DFT results

Task: estimate the r2SCAN+D3(BJ) result for KAlTe2 (C2/c).
Answer: lowest zone-centre optic mode frequency (negative when imaginary) 12.45 cm⁻¹, average ε_∞ 4.843 and static refractive index n(0) averaged over directions 2.201

Q: What does HSE06 hybrid DFT give for Nb3Ru (Fm-3m) (at 5 GPa)?
A: The lowest zone-centre optic mode frequency (negative when imaginary) is 207.5 cm⁻¹.

Task: estimate the EAM (force field) result for Cu8Al (I4/mmm).
Answer: lowest zone-centre optic mode frequency (negative when imaginary) 108.2 cm⁻¹

Task: estimate the optB88-vdW result for Cd5SnS5Te (P3m1).
Answer: lowest zone-centre optic mode frequency (negative when imaginary) 21.38 cm⁻¹

Q: What does r2SCAN meta-GGA give for BaCu2Se2 (I41/amd)?
A: The lowest zone-centre optic mode frequency (negative when imaginary) is 25.12 cm⁻¹, the average ε_∞ is 5.585 and the static refractive index n(0) averaged over directions is 2.363.

Task: estimate the r2SCAN meta-GGA result for ferroelectric LiTaO3 (R3c) (-1.6% biaxial strain in the (10-10) plane).
Answer: lowest zone-centre optic mode frequency (negative when imaginary) 147.3 cm⁻¹, average ε_∞ 4.659 and static refractive index n(0) averaged over directions 2.158
Experiment gives unstrained LiTaO3 (R3c) an electronic permittivity of 4.527 (single crystal, along c, 300 K, polarized infrared reflectivity) and a refractive index of 2.176 (single crystal, n0).

Task: estimate the SevenNet-l3i5 (machine-learned potential) result for Zr2W (C2/m) (in the unit cell of Ti2W).
Answer: lowest zone-centre optic mode frequency (negative when imaginary) 101.0 cm⁻¹

Q: What does r2SCAN meta-GGA give for SrNiTeO6 (P312) (+1.2% biaxial strain parallel to (0001))?
A: The lowest zone-centre optic mode frequency (negative when imaginary) is 125.1 cm⁻¹, the average ε_∞ is 4.825 and the static refractive index n(0) averaged over directions is 2.196.

Task: estimate the rVV10 result for Cu2Bi2O2SSe (P4mm) (-1.2% [001] uniaxial strain).
Answer: lowest zone-centre optic mode frequency (negative when imaginary) 42.31 cm⁻¹

Task: estimate the r2SCAN meta-GGA result for Zr2V3Mn (R-3m).
Answer: lowest zone-centre optic mode frequency (negative when imaginary) 159.0 cm⁻¹

Task: estimate the DFT (PBEsol) result for W2Ru3Ag3 (Amm2).
Answer: lowest zone-centre optic mode frequency (negative when imaginary) 83.39 cm⁻¹, electron-phonon mass enhancement parameter λ 0.389 and electronic mean free path at T = 300 K 4.073 nm

Task: estimate the DFT (PBEsol) result for HfTi2GeO8 (C2/m).
Answer: lowest zone-centre optic mode frequency (negative when imaginary) -135.0 cm⁻¹